1. Zr3Ti3GaSb2 in P-62m: DFT (r2SCAN) density of states within about 0.4 eV of the Fermi level 0.505 states/eV per atom
2. La2Ni3Ge in P-6m2, (11-20) surface, 4.1 Å film: DFT (r2SCAN) mean distance to the nearest neighbour 2.450 Å, distance between the film's outermost nuclei 2.641 Å, shortest distance between two atoms 2.201 Å
3. InSiTe3 in P-31m, Li substituting for In, 1 in 6: PBEsol+D3(BJ) calculated widest gap near the Fermi level 0.276 eV, calculated gap between filled and empty levels 0.000 eV
4. Zr2TiMoC4 in R3m, B substituting for C (next to 3 Mo and 3 Zr), 1 in 16: hybrid DFT (HSE06) density of states within about 0.4 eV of the Fermi level 0.178 states/eV per atom
5. orthorhombic MoRh₂ (001) in Pnma, 8.2 Å film: r²SCAN+SOC (remark: doubtful: it includes the strain energy of another functional's geometry) surface energy 3.0 J/m²
6. tetragonal IrCuO₄ (110) in I4₁md, 8.8 Å film: DFT (PBEsol) surface energy 1.4 J/m²
7. trigonal Ti₂SnO₆ (11-20) in P-31m, 10.0 Å film: DFT (r2SCAN) ionization potential 7.8 eV
8. orthorhombic MgZn₂CrN₄ in Pmn2₁, substitutional Ga impurity at the Zn site, 1 in 8: DFT (r2SCAN) net spin moment of the cell 1 μB, largest spin moment on one atom 0.660 μB
9. Sc₄Ir₂Si, thin (0001)-oriented layer, about 15 Å thick (on the ordered crystal's own axes), with Y for the outermost Sc: DFT (PBEsol) work function 2.4 eV
10. hexagonal Sc₃Ru₂PdIn₃ (10-10) in P-62m, 19.8 Å film: DFT (r2SCAN) mean distance to the nearest neighbour 2.721 Å, distance between the film's outermost nuclei 17.94 Å, shortest distance between two atoms 2.517 Å
11. GaB2P3 in Imm2, (100) surface, 6.7 Å film: hybrid DFT (HSE06) ionization potential 5.9 eV
12. trigonal V₂W₃C₂N₃ in P3m1, substitutional S impurity at the N site (next to 6 W), 1 in 12: DFT (r2SCAN) substitution energy 3.2 eV